Sn$_{3}$O$_{4}$ (tritin tetroxide) (No. 55)
functional: HSE06
electronic permittivity: 5.06
refractive index: 2.25
birefringence: 0.427
reflectance below the gap: 0.148
electronic polarisability: 15.9 Å³ per formula unit

TiLaKO$_{4}$ (No. 129)
functional: HSE06
electronic permittivity: 3.90
refractive index: 1.97
birefringence: 0.072
reflectance below the gap: 0.107
electronic polarisability: 11.7 Å³ per formula unit

FeBa$_{3}$O$_{4}$ (No. 167)
functional: HSE06
electronic permittivity: 3.93
refractive index: 1.98
birefringence: 0.035
reflectance below the gap: 0.109
electronic polarisability: 17.8 Å³ per formula unit

ZrP$_{2}$S$_{6}$ (No. 43)
functional: r2SCAN and r2SCAN+rVV10
electronic permittivity: 4.95
ionic permittivity: 3.07
refractive index: 2.23
birefringence: 0.419
reflectance below the gap: 0.144
electronic polarisability: 32.3 Å³ per formula unit

Bi$_{2}$Ba$_{4}$S (No. 139)
functional: r2SCAN and r2SCAN+rVV10
remark: has imaginary modes
electronic permittivity: 9.22
refractive index: 3.04
birefringence: 0.147
reflectance below the gap: 0.254
electronic polarisability: 54.2 Å³ per formula unit
highest polar longitudinal frequency: 293 cm-1

Ca2ScRuO6 (P21/c)
functional: r2SCAN and HSE06
electronic permittivity: 5.18
ionic permittivity: 20.0
refractive index: 2.28
birefringence: 0.034
reflectance below the gap: 0.152
electronic polarisability: 16.4 Å³ per formula unit

NiBe$_{2}$Yb$_{2}$Si$_{2}$O$_{10}$ (No. 14)
functional: HSE06
electronic permittivity: 3.37
refractive index: 1.84
birefringence: 0.033
reflectance below the gap: 0.087
electronic polarisability: 18.0 Å³ per formula unit

Ca$_{2}$TeO$_{5}$ (No. 15)
functional: r²SCAN
electronic permittivity: 3.45
ionic permittivity: 7.55
refractive index: 1.86
birefringence: 0.034
reflectance below the gap: 0.090
electronic polarisability: 11.4 Å³ per formula unit

Mg$_{3}$SeS$_{2}$ (No. 71)
functional: HSE06
electronic permittivity: 5.26
refractive index: 2.29
birefringence: 0.005
reflectance below the gap: 0.154
electronic polarisability: 15.6 Å³ per formula unit

AlNb$_{3}$As$_{6}$O$_{24}$ (No. 146)
functional: r²SCAN
electronic permittivity: 3.39
ionic permittivity: 8.73
refractive index: 1.84
birefringence: 0.026
reflectance below the gap: 0.088
electronic polarisability: 53.8 Å³ per formula unit

Tb$_{3}$ONSe$_{2}$ (No. 12)
functional: HSE06
electronic permittivity: 5.81
refractive index: 2.41
birefringence: 0.086
reflectance below the gap: 0.171
electronic polarisability: 21.6 Å³ per formula unit

Zn2GaPN4 (I-4)
functional: r²SCAN
electronic permittivity: 5.13
ionic permittivity: 4.83
refractive index: 2.26
birefringence: 0.013
reflectance below the gap: 0.150
electronic polarisability: 11.7 Å³ per formula unit